crystal & space group & theory & energy difference between the first and second conduction bands [eV] & m_h [m0] & hole density-of-states effective mass [m0] & effective valence band density of states (300 K) [cm^-3] & energy separation between the two highest valence bands [eV] \\
\hline
ScNpO4(OH)2 & P-1 & r2SCAN & 0.55 & 2.4 & 3.9 & 1.9e+20 & 0.62 \\
Cs₃VF₈ & P6₃mc & r2SCAN & 0.00 & 6.6 & 8.3 & 6e+20 & 0.00 \\
CeHg₂F₈ & I4̄2m & r2SCAN & 0.00 & 4.0 & 11 & 9.3e+20 & 0.06 \\
CdPuO₄(OH)₂ & P1 & r2SCAN & 0.77 & 3.9 & 7.9 & 5.6e+20 & 0.04 \\
rhombohedral BaCeO₃ & R3̄c & r2SCAN & 0.00 & 1.7 & 3.0 & 1.3e+20 & 0.00 \\
CeAgCl₅ & C2/c & r2SCAN+rVV10 & 0.00 & 6.0 & 6.8 & 4.5e+20 & 0.04 \\
TlCeO(PO4) & C2/c & r2SCAN & 0.00 & 2.8 & 2.9 & 1.2e+20 & 0.28 \\
Sr₂CeSnO₆ & P2₁/c & r2SCAN & 0.00 & 3.2 & 4.8 & 2.7e+20 & 0.00 \\